First-principles data

At the GGA-PBEsol level, N3 Nb1 Ti1 Zr1 (C2/c, monoclinic) shows a density of electronic states g(E) within roughly 0.4 eV on either side of the Fermi level of 0.413 states/eV per atom.
According to HSE06 hybrid DFT, Ge substituting for Sn (site 3 of 3) in Mg6Sn5Bi (C2/m) (1 in 10) has a density of electronic states g(E) within roughly 0.4 eV on either side of the Fermi level of 0.359 states/eV per atom.
At the HSE06 hybrid DFT level, Ga substituting for Al in Ni2Cu3Al3 (P-62m) (1 in 9) shows a density of electronic states g(E) within roughly 0.4 eV on either side of the Fermi level of 0.217 states/eV per atom.
According to GGA-PBEsol, Hf4C3S (R-3m) has a density of electronic states g(E) within roughly 0.4 eV on either side of the Fermi level of 0.309 states/eV per atom.
According to GGA-PBEsol, ruthenium at the molybdenum position in molybdenum mononitride (P3m1, trigonal) (1 in every 18 substituted) has a density of electronic states g(E) within roughly 0.4 eV on either side of the Fermi level of 0.500 states/eV per atom.
At the mTASK level, a neutral iridium self-interstitial in Ge4 Ir1 (C2/c, monoclinic) (30-atom supercell) (remark: doubtful: the cells may differ in a second way, such as a distortion that only some of them made, so their differences needn't come from the stated change) shows a density of electronic states g(E) within roughly 0.4 eV on either side of the Fermi level of 0.182 states/eV per atom.
At the LAK level, S4 Se2 Ta1 W2 (Cm, monoclinic) shows a density of electronic states g(E) within roughly 0.4 eV on either side of the Fermi level of 0.269 states/eV per atom.
According to r2SCAN+D3(BJ)+SOC, LaYBi (P4/nmm) has a density of electronic states g(E) within roughly 0.4 eV on either side of the Fermi level of 0.887 states/eV per atom.
According to DFT-LDA, copper at the silver position in Ag1 Co4 Ta1 (F-43m, cubic) (1 in every 4 substituted) has a density of electronic states g(E) within roughly 0.4 eV on either side of the Fermi level of 1.451 states/eV per atom, a DOS spin polarization near E_F of -24.05 % and a largest on-site spin moment of 0.513 μB.
At the HISS level, a neutral vacant manganese site in Mn1 P1 Pd1 (P-62m, hexagonal) (27-atom supercell) shows a density of electronic states g(E) within roughly 0.4 eV on either side of the Fermi level of 0.261 states/eV per atom, a DOS spin polarization near E_F of 10.10 %, a net μ_spin per cell of 27.36 μB and a largest on-site spin moment of 3.776 μB.
According to SCAN+rVV10, Y substituting for Ag in phi-AgIn2 (I4/mcm) (25% Y) has a density of electronic states g(E) within roughly 0.4 eV on either side of the Fermi level of 0.394 states/eV per atom.
At the mBEEF level, In3GaPSb3 (R3m) shows a density of electronic states g(E) within roughly 0.4 eV on either side of the Fermi level of 0.049 states/eV per atom.
According to HSE06 hybrid DFT, Pb substituting for Al in Ta6AlGe (Pm-3) (1 in 4) has a density of electronic states g(E) within roughly 0.4 eV on either side of the Fermi level of 0.749 states/eV per atom.
According to r2SCAN meta-GGA, Hg1 O6 Pd1 Rh2 (Cmmm, orthorhombic) has a density of electronic states g(E) within roughly 0.4 eV on either side of the Fermi level of 0.626 states/eV per atom.
According to r2SCAN+rVV10, a neutral vacant lanthanum site (14-fold site) in La2 O1 (P4/mmm, tetragonal) (24-atom supercell) has a density of electronic states g(E) within roughly 0.4 eV on either side of the Fermi level of 0.863 states/eV per atom.
At the SOGGA level, an isolated sheet of Pt1 S2 Se2 Ta1 shows a density of electronic states g(E) within roughly 0.4 eV on either side of the Fermi level of 0.479 states/eV per atom.